DFT results

β-Si$_3$N$_4$ (#176), Hf-Hf pair (HfSi–HfSi), in the q = -2 charge state
functional: DFT-r2SCAN
remark: such values missed their lab check
ΔE$_B$(N 1s) w.r.t. perfect bulk (initial-state approx., 1 atom, 2.9 Å from defect center): -0.44 eV
ΔE$_B$(N 1s) w.r.t. perfect bulk (initial-state approx., 1 atom, 3.1 Å from defect center): -1.29 eV
ΔE$_B$(N 1s) w.r.t. perfect bulk (initial-state approx., 1 atom, 3.2 Å from defect center): -1.92 eV
ΔE$_B$(N 1s) w.r.t. perfect bulk (initial-state approx., 1 atom, 3.3 Å from defect center): -1.57 eV
ΔE$_B$(Si 2p) w.r.t. perfect bulk (initial-state approx., 1 atom, 3.6 Å from defect center): -1.14 eV
ΔE$_B$(Si 2p) w.r.t. perfect bulk (initial-state approx., 1 atom, 3.8 Å from defect center): -0.91 eV